amorphous InGaZnO4 (cooled at 270 K/ps), Zn atom (bonded to 4 O; 3.92 Å from the defect) at an O vacancy (charge 0; the missing O was bonded to 2 In and 1 Ga; nearest metals Ga at 1.1 Å, In at 2.0 Å, In at 3.0 Å, Zn at 3.2 Å and In at 3.6 Å)
functional: DFT-r2SCAN
remark: such values missed their lab check; a learned potential made the glass; includes a lasting rearrangement of the glass
quadrupole coupling C_Q of ⁶⁷Zn: -13.0 MHz
field-gradient asymmetry η: 0.68